Calculated properties

* Ta2O5 in #65: PBEsol0+SOC calculated widest gap near the Fermi level 4.320 eV, calculated gap between filled and empty levels 4.320 eV; vs measured: Ta2O5 (phase not stated): band gap 4.0 eV (approximate)
* AgCd2GaTe4 in #121, zinc substituting for gallium (Zn_Ga), 1 in 4: DFT-LDA calculated widest gap near the Fermi level 0.393 eV, calculated gap between filled and empty levels 0.000 eV
* LaAgGeTe3 in P21/m, neutral Te-on-Ge antisite, 24-atom cell: DD-RSH-CAM calculated widest gap near the Fermi level 0.702 eV, calculated gap between filled and empty levels 0.702 eV
* CsAg3Se2 in #12, cadmium substituting for silver (Cd_Ag) (next to 6 Ag and 3 Se), 1 in 18: HSE06 hybrid DFT calculated widest gap near the Fermi level 0.750 eV, calculated gap between filled and empty levels 0.000 eV